First-principles data

AlGaSb2O8 (Cm)
functional: optB88-vdW
energy relative to the composition-weighted average of GaSbO4 and AlSbO4 in their C2/m forms: 3.024 meV/atom